When a phosphorus atom occupying a tellurium lattice site (PTe) (3-fold site) in rhombohedral Sn$_2$Te$_3$ (R$\bar{3}$m) (1 out of 21) is calculated with MS-B86bl (remark: doubtful), the N(E) within ~0.4 eV of E$_F$ is 0.434 states/eV per atom.

We ran DFT (LDA) on tetragonal Ir$_4$CuAl$_5$ (P4/mmm) and found that its N(E) within ~0.4 eV of E$_F$ is 0.246 states/eV per atom.

We ran DFT-PBEsol on a tellurium atom occupying a chlorine lattice site (Te$_\text{Cl}$) in cubic Cs$_2$NaVCl$_6$ (Fm$\bar{3}$m) (doped with 16.7% tellurium) and found that its N(E) within ~0.4 eV of E$_F$ is 0.299 states/eV per atom, its spin polarization near E$_F$ is 98.78 %, its cell spin magnetic moment is 1 μ_B and its maximum site-projected spin moment is 1.333 μ_B.

When cubic Sc$_4$Os$_7$Ge$_6$ (Im$\bar{3}$m) is calculated with SOGGA, the N(E) within ~0.4 eV of E$_F$ is 0.706 states/eV per atom.

When hexagonal Sc$_4$C$_2$SbTe (P$\bar{6}$m2) is calculated with DFT (LDA), the N(E) within ~0.4 eV of E$_F$ is 0.340 states/eV per atom.

When monoclinic MnIn$_2$S$_2$Se$_2$ (Cm) is calculated with DFT-r2SCAN, the N(E) within ~0.4 eV of E$_F$ is 0.087 states/eV per atom and the maximum site-projected spin moment is 4.187 μ_B.

We ran DFT-PBEsol on a copper atom occupying a zinc lattice site (CuZn) in tetragonal MnZnGa$_2$ (P4/mmm) (1 out of 8) and found that its N(E) within ~0.4 eV of E$_F$ is 0.342 states/eV per atom, its cell spin magnetic moment is 0.000 μ_B and its maximum site-projected spin moment is 2.926 μ_B.

When rhombohedral Ga$_4$Al$_2$N$_3$As$_2$P (R3) is calculated with DFT-PBEsol, the N(E) within ~0.4 eV of E$_F$ is 0.134 states/eV per atom and the formation energy referenced to the R3 phases of Ga$_4$Al$_2$N$_3$P$_3$ and Ga$_4$Al$_2$N$_3$As$_3$ is 3.602 meV per atom.